Computed values

With r2SCAN+U, we obtain for CdMn3Si2O8 (Pmn21) an OER overpotential of 0.58 V, a reaction free energy of the OH* → O* step of 1.46 eV, a Gibbs free energy of OH adsorption of 0.55 eV and an absolute difference between 1.6 eV and the free energy change of the OH-to-O step of 0.14 eV.
Calculations on LaNi2Rh3 (P6/mmm) with r2SCAN yield a mass density of 9.78 g/cc, an E_hull (compound itself excluded from the hull) of 6 meV per atom, a cohesive energy of 5.29 eV per atom and a DOS at EF of 0.94 per eV per atom.
Calculations on TiVRe10N6 (P3m1) with r2SCAN yield a mean atomic volume of 11.2 Å³ per atom.
With r2SCAN, we obtain for H_i in LiYTe2 (P-3m1) a H binding energy (one added atom) of -1.47 eV, a relaxation volume Ω_rel of an interstitial hydrogen atom of -5.4 Å3 and a change in total magnetic moment of the cell on adding one H atom of 0.00 μB.
Calculations on the (111) surface of TcGa2Al (P42/mnm) with PET-MAD yield a non-dissociative CH4 adsorption energy for structures optimised and evaluated with a machine-learning interatomic potential of -0.35 eV.
With G₀W₀@r2SCAN (with r2SCAN's spin-orbit coupling added), we obtain for Tl3AsSe3 (R3m) a calculated minimum direct band gap (G0W0+SOC) of 1.25 eV and a calculated difference between the direct and fundamental band gaps (G0W0+SOC) of 0.00 eV.
With r2SCAN+rVV10, we obtain for the (11-2) Zn2InNbN4 surface (Pm) a surface energy per unit area of 1.43 J/m^2.
With r2SCAN+rVV10, we obtain for In4TiS4 (P21/c) an elastic shear modulus of 8 GPa and a Young's modulus E of 20 GPa.